DFT results

r2SCAN+rVV10 gives the Sr-Pt-Bi compound SrPt2Bi2 in P21/m, No. 11 a bulk resistivity times mean free path along the axis where the product is largest of 41.5 ×10⁻¹⁶ Ω m².